First-principles data

According to r2SCAN on HSE06 geometries, manganese on a lattice site in Ge-I (at the measured lattice, charge -1, spin 2, about Cs symmetry, nucleus: Ge with 4 Ge at 2.42 to 2.46 Å, 4.06 Å from the atom with the most spin, mean of 2 alike) (remark: the isotropic part lacks core polarization) has an isotropic hyperfine coupling A_iso of the ⁷³Ge nucleus of -3.48 MHz and an anisotropic ⁷³Ge hyperfine coupling constant b (A∥ = a + 2b) of -0.26 MHz.